DFT results

Calculations on Ca2Co3Sb4 [I4/mmm] with GGA-PBE yield a net magnetization of 0.17 μB/atom.
Calculations on CuV2S4 [Fd-3m] (at 6 GPa) with LDA yield a net magnetization of 0.00 μB/atom.
With GGA-PBE, we obtain for CoCu3 [Cmmm] a net magnetization of 0.35 μB/atom.
With r²SCAN, we obtain for InScMn2O6 [P-3m1] (FM) a net magnetization of 0.80 μB/atom.
With GGA-PBEsol, we obtain for RuPdGe [P4/nmm] a net magnetization of 0.00 μB/atom.
With r²SCAN+rVV10, we obtain for MnFeAl2Sn2 [P-4m2] a net magnetization of 0.72 μB/atom.
With LDA+U, we obtain for Ge2VBiS5 [P3m1] a net magnetization of 0.22 μB/atom.
Calculations on Mn3S4 [Fd-3m] with LDA (remark: not the ground state) yield a net magnetization of 1.26 μB/atom.
Calculations on NdPd2Si2 [I4/mmm] (under biaxial strain of +0.8% in the (001) plane) with GGA-PBEsol yield a net magnetization of 0.68 μB/atom.
With r²SCAN, we obtain for CuZnO2 [P3m1] a net magnetization of 0.25 μB/atom.
With LDA, we obtain for a freestanding sheet of V2S3Se a net magnetization of 0.05 μB/atom.
With WC, we obtain for hexagonal pentavanadium trisilicide (remark: doubtful) a net magnetization of 0.00 μB/atom.
Calculations on VNbO4 [P-421m] (opposite spins on successive (100) layers) with rSCAN yield a net magnetization of 0.00 μB/atom.
Measurements on unstrained MnSi (B20, P213) find a saturation moment per atom of 0.2 μB (spontaneous moment per Mn; helimagnetic in zero field). Calculations on B20 manganese monosilicide (under biaxial strain of -2.25% in the (001) plane) with GGA-PBEsol yield a net magnetization of 0.40 μB/atom.
Calculations on a freestanding sheet of manganese phosphorus triselenide (MnPSe3) with GGA-PBEsol yield a net magnetization of 0.37 μB/atom.
Calculations on FeCo2Ni [Cmmm] (-1.5% equibiaxial strain in (001), other strain components zero) with GGA-PBE yield a net magnetization of 1.60 μB/atom.